According to DD-PBE0, one F atom replacing one O atom in amorphous In-Ga-Zn oxide (In:Ga:Zn atomic ratio 2:3:1) (at an O site originally bonded to In at 2.05 Å, In at 2.08 Å, In at 2.11 Å, Fermi level at the conduction band minimum, against ½F2 and ½O2) (remark: a learned potential made the glass; not checked against measurements; one site in one model; the ion has left its site, so it's more like an interstitial near a neutral vacancy) has a formation energy (charge -1) of 0.03 eV.
At the r2SCAN + a Boltzmann size-effect model level, ScNi2Ga [Fm-3m] (averaged over orientations, single crystal with fully diffuse surfaces) (remark: not checked against measurements; its bulk resistivity comes from a calculation that missed its lab check) shows a square-wire resistivity at 295 K (5 nm wide) of 40.5 μΩ cm, a square-wire resistivity at 295 K (10 nm wide) of 30.7 μΩ cm, a square-wire resistivity at 295 K (20 nm wide) of 26.0 μΩ cm and a square-wire resistivity at 295 K (50 nm wide) of 23.3 μΩ cm.
At the ωB97M-V without VV10//ωB97X-D3(BJ) level, gaseous PCl2Br (name: bromodichlorophosphine) shows a dipole moment of 0.54 D and a mean static electronic polarizability of 11.5 Å³.
At the HSE06 on r2SCAN geometries level, a Zn atom (neighbours O at 1.93, 1.97 and 2.06 Å; nearest metal Ga at 2.97 Å; 1.91 Å from the defect) at an O vacancy (charge +1; the missing O was bonded to 1 Ga and 3 Zn; nearest metals Ga at 1.8 Å, Zn at 1.9 Å, Zn at 2.3 Å, Zn at 2.7 Å and Zn at 3.0 Å) in amorphous InGaZnO_x (In/Ga/Zn molar ratio 1/3/6) (remark: a learned potential made the glass; this form is never the stable one in HSE06) shows a net s spin on the atom (in its PAW sphere) of 0.031 electrons, a net p spin on the atom (in its PAW sphere) of 0.038 electrons and a net d spin on the atom (in its PAW sphere) of 0.011 electrons.
At the r2SCAN ΔSCF level, a Zn atom (neighbours O at 1.90, 1.94 and 2.00 Å; H at 1.69 Å; nearest metal Zn at 2.88 Å; 1.69 Å from the defect) at an O vacancy holding one H (charge +1; as H on metal; the missing O was bonded to 3 In and 1 Zn; nearest metals Zn at 1.9 Å, In at 2.2 Å, In at 2.6 Å, In at 2.7 Å and Zn at 2.7 Å) in amorphous In-Zn-O with In:Zn = 1:1 (remark: not checked against measurements; a learned potential made the glass; without the cell's charged background, about 0.2 eV higher per unit of positive charge) shows a core-level Zn 2p binding-energy shift (relative to its element's mean in the defect-free film) of 0.30 eV.
At the rev-vdW-DF2//r2SCAN+rVV10 level, the reaction 1/2 Cl2(g) → Cl(surface) on Cl-terminated Si(111) (one Cl per top Si atom) with 6.9 Cl per nm² additionally adsorbed (1.15 nm² cell) (remark: r2SCAN+rVV10 missed its lab check on metals; a rebuilt layer, which a real surface needn't reach) shows a mean reaction energy (from zero up to this coverage) of -1.15 eV and a mean reaction energy (from 5.2 per nm² up to this coverage) of -1.40 eV.
According to r²SCAN, bcc Mo symmetric tilt Σ9 (114)/[1-10] GB with Ta solute (one solute atom per 0.84 nm²) (remark: not checked against measurements) has a free-surface segregation energy from a substitutional site in bulk Mo (negative if bound) (solute left where the cleavage finds it) of 0.12 eV.
According to r2SCAN + Kubo-Greenwood on PBEsol geometries, randomly located nitrogen interstitial defects (N_i) in TiSi<sub>2</sub> [Fddd, orthorhombic] (2.9 per 100 lattice sites, atoms at rest, averaged over directions) (remark: not checked against measurements) has a residual resistivity of 44.0 μΩ cm and a residual resistivity per defect concentration of 15 μΩ cm per % of sites.
According to ωB97M-V/SMD//B3LYP-D4 with no outer waters and a literature proton hydration energy, the aqueous equilibrium [TeCl3(OH)(H2O)] + Cl⁻ + H⁺ ⇌ [TeCl4(H2O)2] (remark: not checked against measurements, and ωB97M-V/SMD's mean absolute error on binding constants is 8.1 log units) has a log10 of the equilibrium constant at 25 °C of -3.6 and a standard Gibbs energy of reaction at 25 °C of 20.3 kJ/mol.
At the r2SCAN+rVV10 level, AlMe3 adsorbed on β-Si3N4(0001) with 6.0 Si-H and 6.0 NH per nm² (coverage 0.67 per nm², intact) shows a net Bader charge on the adsorbate of 0.02 e and a vacuum level shift on adsorption of 0.62 eV.
According to r2SCAN+rVV10, wurtzite ZnO with 33.3% Mg on the cation sublattice ((0001) film at +1% biaxial strain, one quasi-random Zn32Mg16O48 cell, lowest unconstrained path found for polarization reversal in 48 formula units) (remark: not checked against measurements) has a switching barrier of 56.2 meV per formula unit.
At the RPBE level, O/Pt(111) (single adatom) (remark: the same calculation in r2SCAN+rVV10 missed its lab check on barriers) shows a hopping diffusion barrier in the easiest direction of 0.575 eV.
According to PBEsol on HSE06 geometries, a Ga–vacancy defect pair (GaZn–VZn) in InGaZnO<sub>4</sub> [P2/m, monoclinic] (Ga and Zn ordered in rows, charge 0, spin 1/2, about Cs symmetry) (remark: this charge is never the stable one) has a net spin on all the Ga atoms of -0.01 electrons, a net spin on all the In atoms of -0.01 electrons, a net spin on all the O atoms of 0.98 electrons and a net spin on all the Zn atoms of 0.04 electrons.
According to LDA on r2SCAN+rVV10 geometries, Mn in place of Ti at the 180° domain wall on (100) in tetragonal BaTiO3 (with a and b clamped to SrTiO3, charge 0, defect at (0.5, 0.5, 0.5) of the non-polar parent's cell, one defect per 65 Å² of wall) (remark: not checked against measurements) has a binding energy to the wall (positive if they attract) of 0.014 eV and a size of its energy difference between the two domains of 0.000 eV.
At the r2SCAN on HSE06 geometries level, Mg at the Ti position (MgTi) in tetragonal SrTiO<sub>3</sub> [I4/mcm, tetragonal] (charge -1, spin 1/2, about C1 symmetry, nucleus: Mg with 6 O at 2.02 to 2.10 Å, part of the defect, 2.1 Å from the atom with the most spin) (remark: this charge is never the stable one; some of the distortion may be the host's own; the isotropic part lacks core polarization) shows an isotropic ²⁵Mg hyperfine coupling a of 0.66 MHz and an axial ²⁵Mg hyperfine coupling b (A∥ = a + 2b) of -0.37 MHz.
According to RPBE//r2SCAN+rVV10, the reaction HfCp(NMe2)3 → C11H22HfN3* + H* (by C-H scission, on the surface's metal atoms; HfCp(NMe2)3 = (cyclopentadienyl)tris(dimethylamido)hafnium) on W(110), with half a layer of O in threefold hollows (2×1) (1.13 nm² cell) (remark: r2SCAN+rVV10 missed its lab check on barriers; crowded by its periodic images) has an activation barrier (from the adsorbed state) of 1.46 eV and a transition-state energy (relative to the separated reactants) of 3.45 eV.
At the HSE06 on r2SCAN geometries level, an In atom (bonded to 6 O; 3.48 Å from the defect) at an O vacancy (charge +2; the missing O was bonded to 3 In and 1 Zn; nearest metals Zn at 2.1 Å, In at 2.2 Å, In at 2.8 Å, In at 2.9 Å and Ga at 3.1 Å) in amorphous In-Ga-Zn oxide (In:Ga:Zn = 2:1:1) (remark: such values missed their lab check, which had only other elements; a learned potential made the glass; includes a lasting rearrangement of the glass) shows a quadrupole coupling C_Q of ¹¹⁵In of -156 MHz.
At the a collision-limit estimate on CCSD(T)//PBE0-D3(BJ) level, the gas-phase reaction AgCl(CO) → AgCl + CO (remark: not checked against measurements) shows a log10 of an upper bound on the high-pressure rate constant in s⁻¹ (200 °C) of 5.6, a log10 of an upper bound on the high-pressure rate constant in s⁻¹ (300 °C) of 7.7 and a log10 of an upper bound on the high-pressure rate constant in s⁻¹ (400 °C) of 9.1.
At the ωB97M-V//ωB97X-D3(BJ) level, the loss of SH from MoF<sub>5</sub>(SH) to give MoF<sub>5</sub> in the gas phase (remark: not checked against measurements) shows a bond dissociation energy at 0 K of 1.03 eV.
According to LDA, Ti-site co-substituted CaTiO<sub>3</sub> perovskite (1 Sc + 1 Ta, 8-f.u. cell) (lowest arrangement found, stress-free, space group P1, pseudocubic axes a ≤ b ≤ c) (remark: not checked against measurements; includes local shifts around the defects) has a mean polar displacement of Ti along a of 0.009 Å, a mean polar displacement of Ti along b of 0.014 Å and a mean polar displacement of Ti along c of 0.034 Å.
According to PBEsol, diffusion of the Si vacancy along the (101) twin boundary in MnP-type NiSi (remark: not checked against measurements) has a migration barrier (along [010]) of 0.82 eV, a migration barrier (along [-101]) of 0.84 eV, a migration barrier in the easiest direction minus the bulk's of -0.14 eV and a migration barrier in the easiest direction minus the bulk's, plus the segregation energy of -0.02 eV.
According to LAK on r2SCAN geometries, a Zn atom (neighbours O at 1.85, 1.90 and 1.91 Å; nearest metal Zn at 3.04 Å; 2.46 Å from the defect) at an O vacancy (charge +2; the missing O was bonded to 2 In and 2 Zn; nearest metals In at 2.2 Å, Zn at 2.5 Å, Zn at 2.5 Å, In at 2.7 Å and In at 3.2 Å) in amorphous In-Zn-O with In:Zn = 1:3 (remark: such values missed their lab check; a learned potential made the glass) has a quadrupole coupling C_Q of ⁶⁷Zn of 57.8 MHz and a field-gradient asymmetry η of 0.18.
At the ωB97M-V without VV10//ωB97X-D3(BJ) level, gaseous ZnCl(dmae) (name: chloro(2-dimethylaminoethoxo)zinc) (remark: not checked against measurements) shows a mean static electronic polarizability of 14.4 Å³.
At the r2SCAN-D4/SMD//B3LYP-D4 level, the splitting of the Si-H bond of the SiGe model compound Si(GeH<sub>3</sub>)F<sub>2</sub>-H by the F⁻ anion in water (3 further explicit waters, etchant at 1 mol/L, associative path) (remark: this method missed its lab check; the change with temperature is unreliable) shows a log10 of the Eyring rate per bond in s⁻¹ (80 °C, 1 mol/L of etchant) of 2.9.